Computed values

Q: What does DFT (PBEsol) give for Ga5N4Sb (Imm2)?
A: The DOS within ~0.2 eV of EF is 0.112 states/eV per atom.

Q: What does hybrid DFT (HSE06) give for CuPS (Pmn21)?
A: The DOS within ~0.2 eV of EF is 0.235 states/eV per atom.

Task: estimate the vdW-DF3-opt1 result for ordered TiSSe0.5Te0.5 (P3m1).
Answer: DOS within ~0.2 eV of EF 0.396 states/eV per atom

Task: estimate the HISS result for CuGaW2O6 (R3) (ε_biax = -0.8% in the (0001) plane).
Answer: DOS within ~0.2 eV of EF 0.344 states/eV per atom, E_strain 1.339 meV atom⁻¹ and mean in-plane stress σ∥ (positive = tensile) -2.667 GPa

Q: What does optB88-vdW give for V6CuAu (Pm-3) (remark: doubtful)?
A: The DOS within ~0.2 eV of EF is 1.578 states/eV per atom.

Q: What does DFT (PBEsol) give for La2AlSi2 (Immm) (on the lattice of La2InSi2)?
A: The DOS within ~0.2 eV of EF is 0.794 states/eV per atom, the intraband plasma frequency ωp (isotropic average) is 3.279 eV and the ρ × λ (directional average) is 18.21 10⁻¹⁶ Ω m².

Q: What does DFT (LDA) give for GeSSe (P3m1)?
A: The DOS within ~0.2 eV of EF is 0.190 states/eV per atom.

Q: What does MS0 give for Pt5Zn3 (R-3m)?
A: The DOS within ~0.2 eV of EF is 0.370 states/eV per atom.

Q: What does AM05 give for AuCu3 (I4/mmm)?
A: The DOS within ~0.2 eV of EF is 0.284 states/eV per atom and the average Fermi velocity is 10.31 10⁵ m/s.

Task: estimate the PBEsol+SOC result for CuAgMnSnSe4 (I-4).
Answer: DOS within ~0.2 eV of EF 0.112 states/eV per atom, largest single-site spin moment (m_max) 4.172 μ_B and maximum absolute local orbital moment 0.016 μ_B

Q: What does r2SCAN+rVV10 give for Zr5Zn (P-62m) (+1.5% shear strain between [1-100] and [11-20])?
A: The DOS within ~0.2 eV of EF is 0.848 states/eV per atom.

Task: estimate the hybrid DFT (HSE06) result for Nd2AuZnSi2 (P-6m2).
Answer: DOS within ~0.2 eV of EF 1.055 states/eV per atom, spin polarisation near the Fermi level 92.11 % and largest single-site spin moment (m_max) 3.560 μ_B

Q: What does DFT (r2SCAN) give for VP (P63/mmc) (started as wurtzite)?
A: The DOS within ~0.2 eV of EF is 0.827 states/eV per atom, the average Fermi velocity is 2.250 10⁵ m/s, the intraband plasma frequency ωp (isotropic average) is 3.026 eV, the in-plane Drude plasma frequency is 2.249 eV, the unscreened plasma frequency along c is 4.165 eV and the ρ × λ (directional average) is 15.30 10⁻¹⁶ Ω m².

Task: estimate the hybrid DFT (HSE06) result for MnNi5 (Cmmm) (shear strain of +2.25% between the [100] and [010] directions).
Answer: DOS within ~0.2 eV of EF 0.291 states/eV per atom, spin polarisation near the Fermi level -25.09 %, largest single-site spin moment (m_max) 3.998 μ_B, E_strain 1.761 meV atom⁻¹ and shear stress 2.273 GPa

Q: What does DFT (LDA) give for Ag2SiSe3 (Imm2)?
A: The DOS within ~0.2 eV of EF is 0.101 states/eV per atom.

Task: estimate the hybrid DFT (HSE06) result for Hf2ZrVN4 (P-6m2).
Answer: DOS within ~0.2 eV of EF 0.381 states/eV per atom

Q: What does WC give for TaB2 (tantalum diboride) (Pmmn)?
A: The DOS within ~0.2 eV of EF is 0.482 states/eV per atom.

Q: What does DFT (r2SCAN) give for BaLaRh2Ge2 (P4mm)?
A: The DOS within ~0.2 eV of EF is 0.595 states/eV per atom, the intraband plasma frequency ωp (isotropic average) is 2.377 eV, the in-plane Drude plasma frequency is 2.638 eV, the unscreened plasma frequency along c is 1.744 eV, the ρ × λ (directional average) is 29.39 10⁻¹⁶ Ω m² and the ρλ figure of merit for basal-plane transport is 23.78 10⁻¹⁶ Ω m².

Task: estimate the DFT (r2SCAN) result for Ag2CdPbSe2Te2 (Fmm2).
Answer: DOS within ~0.2 eV of EF 0.252 states/eV per atom

Q: What does DFT (LDA) give for NbNi6Cd (P4/mmm)?
A: The DOS within ~0.2 eV of EF is 0.807 states/eV per atom.

Q: What does HSE12+SOC give for Nb5V (Cmmm) (remark: doubtful: it relaxed to a cell whose proportions differ from the given one's by over 8%)?
A: The DOS within ~0.2 eV of EF is 1.006 states/eV per atom.

Q: What does HSE12 give for cubic Mn2FeGa?
A: The DOS within ~0.2 eV of EF is 0.288 states/eV per atom, the spin polarisation near the Fermi level is -33.85 % and the largest single-site spin moment (m_max) is 4.417 μ_B.

Q: What does DFT (LDA) give for LaRu2AsP (I4mm)?
A: The DOS within ~0.2 eV of EF is 0.516 states/eV per atom.

Task: estimate the r2SCAN+SOC result for TaNb2Au6 (R-3m) (at a pressure of 2 GPa).
Answer: DOS within ~0.2 eV of EF 0.274 states/eV per atom

Q: What does DFT (PBEsol) give for ScZr4Cd (Cmmm) (remark: doubtful: the average over energy may be far from the value at the Fermi level itself, and can even change the other way)?
A: The DOS within ~0.2 eV of EF is 1.243 states/eV per atom.

Task: estimate the DFT (LDA) result for Sc2HfCdC (P4/mmm) (same cell size and shape as Sc2HfInC).
Answer: DOS within ~0.2 eV of EF 0.774 states/eV per atom

Task: estimate the r2SCAN+rVV10 result for AuCoSe2 (P63/mmc).
Answer: DOS within ~0.2 eV of EF 0.110 states/eV per atom

Q: What does DFT (PBEsol) give for TiCoRhCu (F-43m)?
A: The DOS within ~0.2 eV of EF is 1.102 states/eV per atom, the average Fermi velocity is 2.006 10⁵ m/s, the spin polarisation near the Fermi level is -46.68 % and the largest single-site spin moment (m_max) is 0.538 μ_B.

Task: estimate the DFT (PBEsol) result for VMo (Cmmm).
Answer: DOS within ~0.2 eV of EF 0.849 states/eV per atom, average Fermi velocity 5.312 10⁵ m/s, intraband plasma frequency ωp (isotropic average) 7.512 eV and ρ × λ (directional average) 5.992 10⁻¹⁶ Ω m²

Task: estimate the BLYP result for SrPt2Hg3 (P6/mmm) (shear strain of +1.12% between the [0001] and [11-20] directions).
Answer: DOS within ~0.2 eV of EF 0.411 states/eV per atom, E_strain 0.195 meV atom⁻¹ and shear stress 0.201 GPa

Q: What does DFT (LDA) give for In2B3As2Sb3 (Imm2)?
A: The DOS within ~0.2 eV of EF is 0.161 states/eV per atom.

Task: estimate the vdW-DF-C09 result for ScAg2Si2 (I4/mmm).
Answer: DOS within ~0.2 eV of EF 0.285 states/eV per atom